Calculated properties

crystal & space group & case & theory & remark & result \\
\hline
Br2 Hf1 I4 Tl2 & C2/m, #12 & - & vdW-DF2 & doubtful & reciprocal of the direction-averaged inverse hole effective mass 1.333 mₑ \\
F6 Lu1 Y1 & Fm-3m, #225 & - & optB88-vdW & doubtful & reciprocal of the direction-averaged inverse hole effective mass 4.652 mₑ \\
Ag3 Cl4 Li1 & I-42m, #121 & - & HSE06 & - & reciprocal of the direction-averaged inverse hole effective mass 1.284 mₑ; median optical excitation energy 10.31 eV \\
Ge4 Se5 Sn4 Te3 & Pm, #6 & - & LDA & - & reciprocal of the direction-averaged inverse hole effective mass 0.366 mₑ \\
Bi1 Ca1 Mg2 P1 & P3m1, #156 & - & PBEsol & - & reciprocal of the direction-averaged inverse hole effective mass 0.206 mₑ; VRH shear modulus G 30.07 GPa; Young's modulus (Voigt–Reuss–Hill average) 74.31 GPa; elastic constant C11 86.62 GPa; elastic constant C12 34.54 GPa \\
As1 Mg1 P1 Sn1 & Cc, #9 & - & PBEsol & - & reciprocal of the direction-averaged inverse hole effective mass 0.188 mₑ; VRH shear modulus G 23.59 GPa; Young's modulus (Voigt–Reuss–Hill average) 62.02 GPa; polycrystalline Poisson's ratio ν (Hill average) 0.315; polycrystalline longitudinal sound velocity 4.696 km s⁻¹ \\
As1 Ca1 Ga1 O1 & P63mc, #186 & - & PBEsol & - & reciprocal of the direction-averaged inverse hole effective mass 0.210 mₑ \\
BaPdO3 & C2/m & - & TASK & doubtful & reciprocal of the direction-averaged inverse hole effective mass 2.551 mₑ \\
Al5 As2 P2 Sb1 & Cm, #8 & - & WC & - & reciprocal of the direction-averaged inverse hole effective mass 0.351 mₑ \\
In3Al2P3Sb2 & Cm & - & PBEsol+D3(BJ) & doubtful & reciprocal of the direction-averaged inverse hole effective mass 0.122 mₑ \\
Ag2 Al2 S3 Se1 & C2, #5 & - & r2SCAN & doubtful & reciprocal of the direction-averaged inverse hole effective mass 1.159 mₑ \\
S1 Se1 W1 & Pm, #6 & atomically thin sheet, number of layers: 4 & LDA & - & reciprocal of the direction-averaged inverse hole effective mass 0.838 mₑ \\
Ga6 S1 Se1 Te4 & Cm, #8 & atomically thin sheet, layer count 1 & N12 & - & reciprocal of the direction-averaged inverse hole effective mass 0.537 mₑ \\
AlGaS2F2 & Pm & - & r2SCAN+D3(BJ) & - & reciprocal of the direction-averaged inverse hole effective mass 1.939 mₑ; mixing enthalpy with respect to P3m1 GaSF and P3m1 AlSF 0.697 meV/atom \\
Br1 Cl1 Zr1 & R3m, #160 & atomically thin sheet, number of layers: 2 & r2SCAN+D3(BJ) & - & reciprocal of the direction-averaged inverse hole effective mass 0.451 mₑ \\
Ge3 O8 Zn2 & C2/m, #12 & - & r2SCAN & doubtful & reciprocal of the direction-averaged inverse hole effective mass 1.598 mₑ \\